DFT results

| Compound | Symmetry | Theory | Computed minimum direct energy gap [eV] |
|---|---|---|---|
| Pb3Ti2SnO9 | No. 99 | rSCAN | 2.613 |